wurtzite BeO (P63mc), B on Be's site, charge -1, B relaxed off the site by r²SCAN + T-matrix (remark: not checked against measurements; the defect's scattering is probably a little low; a charged defect's resonance can depend on the cell's size) => lowest phonon scattering resonance frequency (sharp or broad) from phase-shift analysis 5.0 THz
SiHCl3* dissociation into SiHCl2* and Cl* on Si-terminated CoSi2(111) with 5.4 preadsorbed Co atoms per nm², supercell area of 1.12 nm² by r²SCAN+rVV10//rev-vdW-DF2 (remark: the same calculation in rev-vdW-DF2 missed its lab check on clean surfaces' barriers; may include the slab's own magnetism; it may split as it lands; the program warned about an electronic state; DFT didn't follow the whole path) => barrier height from the adsorbed reactant to the transition state 0.32 eV
NiSi2 (Fm-3m, no. 225), Os impurity, rich limits from the elemental reference phases or the onset of spontaneous vacancy formation, neglecting secondary compound phases by PBEsol on r²SCAN geometries (remark: the same calculation in r2SCAN missed its lab check) => Ni-rich equilibrium activation enthalpy of diffusion via V_Ni, with its most stable site as the zero of energy 6.80 eV, equilibrium activation energy Q for diffusion via Ni vacancies in the Si-rich limit, measured from its lowest-energy site 5.45 eV
clean rutile SnO2(110), ordered monolayer of the carboxylic acid C9H18O2 (R-COOH → RCOO* + H*, R = octyl, H* on a surface anion), Γ = 2.33 molecules nm⁻², 1/cell by rev-vdW-DF2 (remark: this kind of calculation missed its lab check; sensitive to the slab's thickness; such tilts were far too large) => chain tilt angle from the surface normal 67 deg
a-Ta36Ti54N10, melt-and-quench structure, atoms held fixed by PBEsol + Kubo-Greenwood (remark: the same calculation in r2SCAN missed its lab check on glasses; a learned potential made the glass) => ρ0 146 uOhm cm
fluorite CaF2, La substitutional on Ca, N↑ − N↓ equivalent to 1 μB at q = 0 and 0 μB at q = -1, higher-lying local minimum at q = 0 by HISS (remark: a lower electronic state was found; such values missed their lab check) => vertical absorption energy for exciting an electron from the defect at charge -1 to the conduction band 2.48 eV, Eem for hole capture at q = -1 (vertical, if radiative) 8.12 eV
HfZrO4 (Pc), Ga on Hf's site next to Sc on Hf's site, polar orthorhombic phase, Hf and Zr in alternate (001) planes, charge -1, spin 1/2, about C1 symmetry, nucleus: Sc with 7 O at 2.05 to 2.41 Å, part of the defect, 2.41 Å from the atom with the most spin by DD-PBE0 on HSE06 geometries (remark: this charge is never the stable one) => net spin within the atom's Voronoi cell -0.007 electrons
insertion channel of the gas-phase SiHCl + MoCl4 reaction leading to Mo(SiHCl2)Cl3 by ωB97X-D3(BJ) => internuclear distance R(Mo-Cl) of the ruptured bond in the reaction product 3.65 angstrom, Mayer bond order (MBO) of the cleaved Mo–Cl bond in the product 0.05, d(Mo–Si) of the new bond in the product 2.44 angstrom, BO_Mayer(Mo–Si) of the new bond in the product 1.02, d(Si–Cl) of the new bond in the product 2.05 angstrom, BO_Mayer(Si–Cl) of the new bond in the product 1.16
vapor-phase ligand metathesis of SiHCl3 with SiF4 giving SiCl3F and SiHF3 by transition-state theory with Eckart tunneling on ωB97M-V//ωB97X-D3(BJ) (remark: not checked against measurements) => log₁₀ reaction probability per collision (100 °C, high-pressure limit) -31.1, log₁₀ reaction probability per collision (200 °C, high-pressure limit) -25.6, log₁₀ reaction probability per collision (300 °C, high-pressure limit) -22.0, log₁₀ reaction probability per collision (400 °C, high-pressure limit) -19.4
Al_Si substitutional defect near the SiO2/Al0.25Ga0.75N interface, polar-face model, 1.9 Å into the amorphous SiO2 from interface 2, the N face, (000-1), of Al0.25Ga0.75N against SiO2, at a site bonded to 1 N + 3 O, Fermi level at the VBM of Al0.25Ga0.75N, against fcc Al and Si by HSE06 (remark: one site in one model; includes a wider rearrangement of the stack; a hybrid's energy for a metal is a doubtful reference; not checked against measurements) => defect formation energy E_f for q = +1 0.24 eV
N dangling bond (backed by two Si) with S in place of the N near the interface of SiO2 on Si3N4, 4.4 angstroms inside the Si3N4 (amorphous) from interface 1 by HSE06 (remark: one site in one model; a metastable level; the glass itself may hold the carrier; this method missed its lab check) => (+2/+1) charge transition level above the a-Si3N4 VBM 0.24 eV, (+1/0) charge transition level above the a-Si3N4 VBM 0.22 eV
Si dangling bond (backed by one Ge, one O and one Si) near the interface of HfO2/SiO2 on Si0.75Ge0.25(001) strained to Si, 0.6 Å into the Si0.75Ge0.25 from interface 1, the upper (001) face of Si0.75Ge0.25 against SiO2, total charge 0, reaction: Si-F → bare Si + F in a nearby bond by RPBE (remark: one path at one site in one model; the bonds that change differ from those named; not checked against measurements) => total-energy change from initial to final state 2.22 eV
amorphous In-Zn oxide (In:Zn = 1:1), O atom (bonded to 3 In and 1 Zn; to 3 In without the defect; 2.74 Å from the defect) at interstitial H (charge -1; as H on metal; nearest metals In at 1.8 Å, In at 2.7 Å, Zn at 2.9 Å, In at 2.9 Å and Zn at 3.5 Å) by r2SCAN (remark: such values missed their lab check; a learned potential made the glass; the structure isn't a minimum in HSE06; usually not the lowest form at this charge) => C_Q(¹⁷O) 4.55 MHz, electric-field-gradient (EFG) asymmetry η 0.47
interstitially dissolved S in the subsurface region of RuAl(110) terminated by Al and Ru, 1.3 S atoms/nm², lowest-energy site within 2.15 Å below the surface by rev-vdW-DF2 (remark: metastable, as a structure with a displaced host atom lies over 1 eV lower) => vibrational wavenumber of S in the frozen host (lowest of its three modes) 401 cm⁻¹, middle of three vibrational eigenfrequencies with only the S atom free to move 423 cm⁻¹, S local vibrational mode (LVM) frequency, highest of three, host frozen 466 cm⁻¹
monoclinic HfO2 (P21/c), Ca on Hf's site next to interstitial F, charge -3, atom: O with 3 Hf at 1.98 to 2.87 Å, 1 Ca at 2.32 Å, 1 F at 2.37 Å and 1 O at 2.41 Å, 2.3 Å from the defect by r²SCAN ΔSCF (remark: such values missed their lab check) => O 1s core-level shift relative to the same site in the perfect crystal -1.50 eV, O 1s core-level binding energy shift relative to the average over O sites in the perfect crystal -1.74 eV, initial-state contribution to the O 1s core-level shift relative to the same site in the perfect crystal -1.46 eV, final-state relaxation contribution to the O 1s BE shift from the perfect-lattice value at the same site -0.04 eV
Rh2Si (Pnma, no. 62), Co2Si-type, b < a < c, (101)[010] shear, all other stress components relaxed by PBEsol (remark: the same calculation in r2SCAN missed its lab check) => τ_ideal (true shear stress, first peak) 11.9 GPa